Simulation summary

- trigonal SnGe₇C₄ in P3m1, #156, uniaxial [11-20] strain of -0.5%: GFN1-xTB (tight binding) density of states within about 0.4 eV of the Fermi level 0.145 states/eV per atom, energy relative to the unstrained cell 0.180 meV/atom, uniaxial stress, positive in tension -0.646 GPa
- orthorhombic Ba-Ca-Sn-Bi compound Ba₃CaSn₂Bi₂ in Fmmm, #69: r2SCAN+SOC (remark: doubtful: it includes the strain energy of another functional's geometry) energy of mixing from Ca2SnBi and Ba2SnBi in the P4/mmm structure 41.36 meV/atom